Calculated properties

At the r2SCAN + SOC level, YAl in Pm-3m (r2SCAN structure) shows a resistivity–mean free path product, constant-λ approximation of 22.9 ×10⁻¹⁶ Ω m².

At the r2SCAN+rVV10//rev-vdW-DF2 level, scission of the bond between Al and CH$_{3}$CH(CH$_{2}$)CH$_{3}$ in Al(CH$_{3}$CH(CH$_{2}$)CH$_{3}$)2(acac)* giving Al(CH$_{3}$CH(CH$_{2}$)CH$_{3}$)(acac)* + CH$_{3}$CH(CH$_{2}$)CH$_{3}$* on the Al/Ni-terminated NiAl(110) slab (acac: acetylacetonate) (remark: this method puts whole depositions too far uphill) shows an energy change of the surface reaction, each species adsorbed on its own of -0.15 eV.

At the r2SCAN+rVV10 level, the band of the rock of CH2 bonded to C and Si (mixed with the rock of CH3 bonded to C; rock of CH2 bonded to two C; one mode per cell) at the reacting site after the step O-H* + Si(nPr)Cl3 → O-Si(nPr)Cl2* + HCl on low-cristobalite SiO$_{2}$(101) (single-silanol coverage: 4.9 nm⁻²) (1.6 nm² surface cell) (remark: the product may have lower forms) shows a proportion of the band due to the named motion of 28 %.

At the r2SCAN + SOC + Boltzmann transport with a constant mean free path level, monoclinic copper niobium telluride CuNbTe$_{2}$ in P2$_{1}$/m (r2SCAN-optimized geometry with lattice parameters b < a < c) (remark: not checked against measurements) shows an orbital contribution to the transverse MR ratio (3-axis avg., B·λ = 100 T·nm) of 1.4 %, an orbital contribution to the transverse MR ratio (3-axis avg., B·λ = 1000 T·nm) of 56 %, an orbital Δρ$_{∥}$/ρ$_{0}$ averaged over three axes at Bℓ = 100 T·nm of 0.66 % and an orbital Δρ$_{∥}$/ρ$_{0}$ averaged over three axes at Bℓ = 1000 T·nm of 22 %.

At the RPBE on rescaled r2SCAN geometries level, a freestanding NW (wire axis ∥ [110], D = 0.78 nm) of cubic scandium trialuminide (Al$_{3}$Sc) in Pm$\bar{3}$m (periodic Al$_{12}$Sc$_{4}$ cell of 16 atoms, current parallel to the wire, at 300 K) (remark: not checked against measurements; functionals differ widely on its moments; its moments gain little, and may vanish with more k-points) shows a conductance in the ballistic limit of 4.54 G₀, an area-specific ballistic conductance G$_{bal}$/A of 0.727 ×10¹⁵ S/m², a ballistic G/A as a fraction of the bulk value of 1.30 and a bulk-normalized conductivity (CRTA, same τ as bulk) of 0.590.

According to PBEsol, wz-ZnO with a cation-site Mg concentration of 16.7% ((0001) thin film under +2% biaxial strain, one quasirandom Zn$_{40}$Mg$_{8}$O$_{48}$ supercell, monodomain state) (remark: not checked against measurements) has an e$_{33}$ of 1.65 C/m², an e$_{31}$ of -0.50 C/m², an e$_{15}$ of -0.40 C/m² and a substrate-clamped piezoelectric coefficient (e$_{31}$,f) of -1.51 C/m².

At the PBE0-D3(BJ)//ωB97X-D3(BJ) level, e + BCl(PH$_{3}$) → Cl + B(PH$_{3}$)+ + 2e (dissociative ionization, gas phase) (remark: not checked against measurements; a ground state's spin is unsure; the neutral has a lower form) shows a thermodynamic threshold energy at 0 K of 11.66 eV.

At the detailed balance with unit sticking on optB88-vdW//rev-vdW-DF2 level, AlClI$_{2}$ adsorbed on the Al/Rh-terminated RhAl(110) surface (remark: the same calculation in rev-vdW-DF2 missed its lab check on binding energies; a pose with a barely broken bond is lower; some starts fell apart, so it may be short-lived) shows a log10(k$_{des}$/s⁻¹) at 200 °C of -9.0, a log10(k$_{des}$/s⁻¹) at 300 °C of -4.5 and a log10(k$_{des}$/s⁻¹) at 400 °C of -1.4.

According to transition-state theory on HSE06-D3(BJ)//r2SCAN+rVV10, the reaction [C2H5O]* + MoO2Cl2 → Cl* + [C2H5O]MoO2Cl at a full inhibitor layer of ethanol (bound by EtOH + OH* → C2H5O* + H2O; 5.9 per nm²) on a-HfO$_{2}$ with an OH site density of 6.7 sites/nm² (in-plane cell area 1.19 nm², pressure of the gas 10 Pa) (remark: not checked against measurements; from a constrained structure, not a true saddle; one patch of a glass that a learned potential made; the constraint may raise the top; with estimated vibrations) has an Arrhenius activation energy of the surface reaction starting from the adsorbed state at 400 °C of 0.33 eV, a log10(k/s⁻¹) from the adsorbed state at 400 °C of 9.2 and a log10 of the reactive sticking coefficient at 400 °C of -2.8.

According to r2SCAN+rVV10, one Cl2 molecule on free-standing monolayer h-BN with a ten-atom hole (two fused rings) whose 8 rim atoms each carry one H (the relaxed defect's two sides differ, and one is called the upper, in its well within the opening) (remark: the molecule can also react with the sheet) has an in-plane dilation Δr of the opening, as the mean displacement of the closest atoms away from the guest of 0.10 angstrom, a maximal single-atom displacement in the host sheet of 1.33 angstrom and a magnetic moment from the integrated net spin density of 0.00 μB.

According to r2SCAN on HSE06 geometries, an Y-on-Si substitution (Y$_\text{Si}$) in beta-silicon nitride in P6$_{3}$/m (charge +1, spin 1, about Cs symmetry, nucleus: Si with 4 N at 1.73 to 1.75 Å, 3.32 Å from the atom with the most spin, mean of 2 alike) has a site spin magnetisation (Voronoi-cell integration) of 0.001 electrons.

At the r2SCAN-D4//ωB97X-D3(BJ) level, loss of a neutral Rh atom on electron ionization of gaseous Rh(NH$_{2}$) to leave NH$_{2}$⁺ and 2 free electrons (remark: not checked against measurements; a ground state's spin is unsure; an atom's spin-orbit lowering may be too small) shows a thermodynamic threshold energy at 0 K of 13.66 eV.

According to r²SCAN, orthorhombic vanadium boride V$_{3}$B$_{4}$ in Immm (remark: not checked against measurements) has a V d-state weight in the summed PDOS at E$_{F}$ of 91 % and a B p contribution to the projected density of states at the Fermi level of 8 %.

At the RPBE//rev-vdW-DF2 level, cyclo[CH(SiH$_{3}$)CHCHCHCH]* → cyclo[CH(SiH$_{2}$)CHCHCHCH]* + H* on Si-terminated tetragonal MoSi$_{2}$(112) (remark: not checked against measurements; the surface itself rearranges) shows an energy change of the surface reaction, each species adsorbed on its own of -0.45 eV.

At the r2SCAN+rVV10 level, RuO4 adsorbed on a full inhibitor layer of acetylacetone (enol) (bound by Hacac → C5H7O2* + ½ H2; 3.4 per nm²) on bare TiN(100) (1.78 nm² cell) (remark: not checked against measurements; it binds more strongly between the inhibitors; its electronic state is in doubt; the adsorbed precursor is ionized, so this holds only at about one per cell) shows a molecular ΔE$_{ads}$ (negative for binding) of -1.64 eV.

According to LAK on r2SCAN geometries, a Ga atom (bonded to 4 O; 3.25 Å from the defect) at an O vacancy holding one H (charge -1; as H on metal; the missing O was bonded to 3 Ga; nearest metals Ga at 1.3 Å, Ga at 1.8 Å, Ga at 2.5 Å, Ga at 3.0 Å and Ga at 3.1 Å) in Ga$_{2}$O$_{3}$ (amorphous) (remark: such values missed their lab check; a learned potential made the glass; metals trap two of the electrons, and in HSE06 such forms are almost never as stable as charge +1) has a NQCC C_Q for Ga-71 of -6.8 MHz.